Crystal & Space group & Case & Method & Remark & Result \\
\hline
silicon (100) surface, 2×1 dimer reconstruction, with one hydrogen atom on each dimer atom & - & SiCl4 adsorbed, surface cell area 1.18 nm², p = 10 Pa & transition-state theory on HSE06-D3(BJ)//r2SCAN+rVV10 & not checked against measurements & log10 θ$_{mol}$,eq (fractional, non-reactive) at 250 °C -8.1 \\
low-density amorphous structure of InGaZnO$_4$ at 4.75 grams per cubic centimetre & - & O atom (neighbours Zn at 2.08 Å (which has 4 O), In at 2.18 Å (6 O), In at 2.19 Å (5 O), In at 2.27 Å (5 O)), no defects, quench #3, broadening = 1 eV, energy calibrated to expt. ZnO peak & LAK with a full core hole on r2SCAN geometries & such values missed their lab check; a learned potential made the glass & O K-edge absorption onset at a cross section of 0.25 Mb 531.61 eV; center of mass of the O K-edge XAS spectrum between 528 and 548 eV 537.98 eV; 1st peak energy in O K-XANES (of 2 peaks) 533.0 eV; energy of the 2nd of 2 peaks in the O K-edge XANES 536.5 eV \\
single F adatom on clean AlN(10$\bar{1}$0) & - & - & transition-state theory on r2SCAN+rVV10 & this method missed its lab check on barriers; the prefactor is assumed, and may be tenfold off & site-to-site jump frequency per path along the easiest direction at 25 °C 1700 s⁻¹; site-to-site jump frequency per path along the easiest direction at 100 °C 190000 s⁻¹; site-to-site jump frequency per path along the easiest direction at 250 °C 4.2e+07 s⁻¹; site-to-site jump frequency per path along the easiest direction at 400 °C 8.4e+08 s⁻¹ \\
pseudomorphic Re on Pd(111) & - & 1 monolayer & r2SCAN+rVV10 & the slab's magnetism may be an artefact & work function (WF) 5.70 eV; nearest-neighbor distance from the first layer to substrate Pd 2.66 Å; Bader partial charge per atom in the first layer 0.16 e; magnitude of the Hirshfeld spin moment per top-layer atom 0.02 μ_B; top-layer ε$_d$ relative to E$_F$ -0.91 eV \\
Co(CO)(NO)* → Co(CO)* + NO* on Co/Si-terminated CoSi$_2$(110) & - & - & RPBE//rev-vdW-DF2 & this method puts whole depositions too far uphill & ΔE of reaction with adsorbates at infinite separation -1.31 eV \\
amorphous SiO$_2$ surface with an OH density of 4.1 nm⁻² & - & MoO2Cl2 adsorbed on a full inhibitor layer of pyridine (bound by pyridine → pyridine*; 2.1 per nm²), 1.45 nm² supercell & transition-state theory on optB88-vdW//r2SCAN+rVV10 & not checked against measurements; one patch of a glass that a learned potential made; the slab has a lower form; with estimated vibrations & Arrhenius desorption activation energy of the intact molecule at 400 °C 1.02 eV; log10 k$_{des}$ (k$_{des}$ in s⁻¹) for desorption of the intact molecule at 250 °C 7.4; log10 k$_{des}$ (k$_{des}$ in s⁻¹) for desorption of the intact molecule at 400 °C 9.6; log10 k$_{des}$ (k$_{des}$ in s⁻¹) for desorption of the intact molecule at 550 °C 11.0 \\
the gas-phase dissociation SnMe3(NC4H8)⁺ → SnMe2(NC4H8) + CH3⁺ & - & ligand: pyrrolidino & ωB97M-V//ωB97X-D3(BJ) & not checked against measurements & reaction energy for dissociation at 0 K 5.83 eV \\
the gas-phase dissociative ionization e⁻ + AlCl(OH) → AlCl + OH⁺ + 2 e⁻ & - & - & B2GP-PLYP-D3(BJ)//ωB97X-D3(BJ) & not checked against measurements & 0 K thermochemical limit for the reaction 16.35 eV \\
amorphous 5:1:3 indium-gallium-zinc oxide & - & In atom (bonded to 5 O; to 6 O without the defect; 2.49 Å from the defect) at an O vacancy (charge 0; the missing O was bonded to 2 In, 1 Ga and 1 Zn; nearest metals Ga at 1.7 Å, Zn at 1.7 Å, In at 2.5 Å, In at 3.0 Å and Ga at 3.5 Å) & r2SCAN & such values missed their lab check, which had only other elements; a learned potential made the glass & ¹¹⁵In nuclear quadrupole coupling constant (C_Q) -153 MHz; EFG asymmetry parameter η 0.73 \\
formation of the CCl$_2$Br⁺/F⁻ ion pair in electron collisions with free CFCl$_2$Br molecules & - & - & PBE0-D3(BJ)//ωB97X-D3(BJ) & not checked against measurements & 0 K thermochemical limit for the reaction 9.07 eV \\
gaseous CH2Br & - & name: bromomethyl radical & ωB97M-V//ωB97X-D3(BJ) & not checked against measurements & first vertical ionization energy 8.66 eV; vertical electron affinity 0.21 eV; EA_ad 0.90 eV; vertical electron detachment energy of the anion 1.85 eV \\
F/a-Al$_2$O$_3$ at 7.2 F atoms nm⁻² & - & surface Al atom (bonded to F and 2 O, and to F of the adsorbate; 1.0 Å below the adsorbate-free surface's top heavy atom) beside intact adsorbed SiF4, at a coverage of 0.90/nm² & r2SCAN on r2SCAN+rVV10 geometries & one small patch, and a learned potential made the glass; the surface is metastable, as it has a lower form; at best metastable, as a reacted form is lower; a bond of the surface opens & Bader effective charge of aluminum in the ground state 2.50 e; final-state Bader charge of Al, including the core-hole charge 3.02 e \\
C$_2$F$_5$⁺ + C$_2$F$_5$ + 2e⁻ channel in electron ionization of gaseous C$_4$F$_{10}$ & - & parent molecule: decafluorobutane & B2GP-PLYP-D3(BJ)//ωB97X-D3(BJ) & this method's mean absolute error is over its lab check's limit & 0 K thermochemical limit for the reaction 12.88 eV \\
dissociative attachment of a free electron to LuCl$_2$ (gas phase, products LuCl⁻ and Cl) & - & - & PBE0-D3(BJ)//ωB97X-D3(BJ) & not checked against measurements & 0 K thermochemical limit for the reaction 4.11 eV \\
HfO2 & Pca21 & Ru migration by the interstitial mechanism, path: the lowest for long-range travel along one line, charge +1 & r2SCAN & a rival form or path lies close; a loosely converged saddle; not checked against measurements & activation volume for migration (positive when the barrier increases with pressure) 1.5 Å^3 \\
reaction acac* → CH3C(CH)O* + CH3CO* on Al/Rh-terminated RhAl(110) & - & acac: acetylacetonate & harmonic transition-state theory on RPBE//rev-vdW-DF2 & - & log10 k$_{fwd}$ (s⁻¹) at 200 °C 8.7; log10 k$_{fwd}$ (s⁻¹) at 300 °C 9.5; log10 k$_{fwd}$ (s⁻¹) at 400 °C 10.1; common logarithm of the rate constant of the back reaction in s⁻¹ per site, at 300 °C and unit coverages 6.3 \\
the gas-phase reaction HfCl4 + Si(OH)2(OSiH3)2 → Hf(OSi(OH)(OSiH3)2)Cl3 + HCl & - & second reactant: a molecular model of a geminal silanol; surface modeled: silica & ωB97X-D3(BJ) & - & distance between the Hf and Cl atoms of the reacting bond in the first reactant 2.31 Å; Mayer bond order of the reacting Hf-Cl bond in the first reactant 1.17; Hirshfeld stockholder charge of the first reactant's hafnium atom 0.66 e; d(H–O) of the reacting bond in the second reactant 0.96 Å; Mayer bond order (MBO) of the reactive H–O bond in the second reactant 0.93 \\
polar orthorhombic (Pca21) ZrO$_2$ with Ti on 6.25% of the cation sites & - & (111) film, +3% biaxial strain, Zr$_{30}$Ti$_2$O$_{64}$ SQS cell, homogeneous polarization switching with polar and spacer layers interchanged & r2SCAN+rVV10 & the polar phase is strongly distorted; another path to the same state is lower & V‡ per cation site 36.14 Å^3; computed band gap (at the transition state) 3.9 eV \\
rhombohedral LaAlO3 & R-3c & vacancy of O, charge +2, atom: O with 2 Al at 1.77 to 1.89 Å and 4 La at 2.58 to 2.87 Å, 3.8 Å from the defect & PBEsol ΔSCF on r2SCAN geometries & such values missed their lab check & O 1s core-level shift relative to the perfect crystal 0.62 eV \\
Ti3SiC2 & P63/mmc & Co migration by the interstitial mechanism & RPBE on r2SCAN geometries & not checked against measurements & migration barrier within the (001) plane 0.30 eV; upper-bound activation energy for migration in three dimensions 5.63 eV; solution energy at the highest saddle point, relative to bulk Co 0.77 eV \\
ψ-In$_2$Au$_3$ & - & at the r2SCAN equilibrium geometry & r2SCAN + Boltzmann transport with a constant mean free path & this method missed its lab check; the lattice has imaginary phonons at 295 K in one or more functionals; the bands' parts of the mean Hall coefficient nearly cancel, so unequal scattering could change even its sign & Hall carrier density at 295 K from the absolute value of the average Hall coefficient 9.98 ×10²² cm⁻³; Hall mobility per nm of mean free path at 295 K 0.486 cm²/(V s) \\
reaction TaI5* + AlCl3* → AlCl3I* + TaI4* on the Al-terminated Al3Ta(110) surface & - & - & rev-vdW-DF2 & close to its periodic image, so may depend on the cell's size; further bonds break past the saddle & length of the breaking Ta-I bond in the transition state 3.31 Å; r(I···Al) of the newly forming bond in the transition structure 2.97 Å; abs(ν$_{imag}$) at the TS, rigid slab 59 1/cm; net Bader charge on the adsorbate in the activated complex -3.35 e; change in forward activation energy on including zero-point energy -0.01 eV \\
adsorbed molybdenum cluster of 4 atoms on graphene & - & lowest-energy isomer identified, without surface reaction & PBEsol & the same calculation in r2SCAN+rVV10 missed its lab check & binding energy per atom relative to isolated adatoms (positive = bound) 3.34 eV; reaction energy for cluster(N) → cluster(N−1) + isolated adatom, all adsorbed 4.71 eV; ΔE per atom relative to bulk metal 3.38 eV; E$_b$ = (E$_{slab}$ + n E$_{atom}$ − E$_{cluster}$/slab)/n 3.74 eV; ΔE of fission into supported clusters of size 2 and 2 4.48 eV \\
the aqueous cleavage of the Si-O bond of SiF3-OB(OH)3⁻ (a cluster model of borosilicate glass) by HF & - & 3 further explicit waters, etchant at 1 mol/L, associative path & PBE0-D3(BJ)/SMD//B3LYP-D4 & this method missed its lab check; the change with temperature is unreliable & log10 of the pseudo-first-order Eyring rate constant per bond in s⁻¹ at 80 °C and 1 mol/L etchant 8.6 \\